## CaBaLi₂P₂(112̄0) surface [P3̄m1], d_slab = 8.8 Å
SCAN+rVV10 results
valence band maximum below the vacuum level: 3.4 eV

## Bi₂Sb₄Se₄Te₅ [Cm], 2D sheet, 1-layer-thick film
r2SCAN+D3(BJ) results
remark: doubtful
valence band maximum below the vacuum level: 5.1 eV

## PoGa₂Se₄(1 0 1) surface [I4/m], d_slab = 9.7 Å
DFT-LDA results
valence band maximum below the vacuum level: 5.6 eV

## CdGeTeO₆(112̄0) surface [P312], d_slab = 10.1 Å
HISS results
valence band maximum below the vacuum level: 9.1 eV